Simulation summary

Within r²SCAN+rVV10, Pb6S5 [C2/m] is found to have an elastic shear modulus of 19 GPa and a Young's modulus E of 51 GPa.

Within r²SCAN+U, CoMnF6 [P2/c, monoclinic] is found to have an elastic shear modulus of 34 GPa and a Young's modulus E of 74 GPa.

Within r²SCAN+rVV10, CuS2 [Pnma] is found to have an elastic shear modulus of 30 GPa and a Young's modulus E of 79 GPa.

Cu2OF2 [Fddd, orthorhombic] was studied in r²SCAN+U+rVV10, where its elastic shear modulus equals 16 GPa and its Young's modulus E equals 42 GPa.

Within DFT (r2SCAN), Co2PdGa2 [Immm, orthorhombic] is found to have an elastic shear modulus of 54 GPa and a Young's modulus E of 144 GPa.

Within DFT (r2SCAN), HfMoFe4Ga2 [P4/mmm, tetragonal] is found to have an elastic shear modulus of 84 GPa and a Young's modulus E of 211 GPa.

Rh2Se3 [Pbcn, orthorhombic] was studied in r²SCAN+rVV10, where its elastic shear modulus equals 69 GPa and its Young's modulus E equals 177 GPa.

CaY2Te4 [P2/m] was studied in r²SCAN+rVV10, where its elastic shear modulus equals 24 GPa and its Young's modulus E equals 60 GPa.